According to Boltzmann equation in r2SCAN+rVV10, ClErS [Pmmn, #59] has a relative coherence contribution to the lattice thermal conductivity at 300 K (BTE, r2SCAN) of 2.00 %, a maximum-to-minimum directional phonon thermal conductivity ratio at 300 K from vdW-corrected r²SCAN of 9.5, a lattice thermal conductivity along the least conductive direction at 300 K (BTE, r2SCAN) of 0.91 W/m·K, a mean relative phonon linewidth at 300 K (dispersion-corrected r2SCAN) of 1.5 % and an orientation-averaged phonon thermal conductivity at 300 K from r²SCAN Boltzmann transport calculations of 5.54 W/m·K. According to Boltzmann equation in r2SCAN+D4, Ge2SeS [Pmc21] has a relative coherence contribution to the lattice thermal conductivity at 300 K (BTE, r2SCAN) of 2.00 %, an orientation-averaged phonon thermal conductivity at 300 K from r²SCAN Boltzmann transport calculations of 4.92 W/m·K, a mean relative phonon linewidth at 300 K (dispersion-corrected r2SCAN) of 1.2 %, a vdW-corrected r2SCAN phonon thermal conductivity κph in the direction of poorest heat conduction at 300 K of 1.62 W/m·K and an anisotropy factor κ_lat(max)/κ_lat(min) at T = 300 K from the BTE with the r2SCAN meta-GGA of 5.98. According to Boltzmann equation in r2SCAN, columbite-type MgV2O6 [Pbcn] has a relative coherence contribution to the lattice thermal conductivity at 300 K (BTE, r2SCAN) of 16.85 %, an anisotropy factor κ_lat(max)/κ_lat(min) at T = 300 K from the BTE with the r2SCAN meta-GGA of 1.90, a lattice thermal conductivity along the least conductive direction at 300 K (BTE, r2SCAN) of 3.71 W/m·K, an average relative linewidth ⟨Γ/ω⟩ at 300 K from the r2SCAN phonon Boltzmann equation of 2.12 % and a directionally averaged lattice contribution to the thermal conductivity at 300 K (DFT, r2SCAN) of 5.04 W/m·K. At the Boltzmann equation in r2SCAN level, stannite CdCu2GeSe4 [I-42m, #121] shows a relative coherence contribution to the lattice thermal conductivity at 300 K (BTE, r2SCAN) of 2.88 %, a ratio of the largest to the smallest principal lattice thermal conductivity at 300 K calculated with r2SCAN of 1.1, a lowest directional κL at 300 K (r2SCAN) of 3.85 W/m·K, a mode-averaged phonon linewidth normalized by frequency at 300 K with the r2SCAN meta-GGA of 3.8 % and an orientation-averaged phonon thermal conductivity at 300 K from r²SCAN Boltzmann transport calculations of 4.15 W/m·K.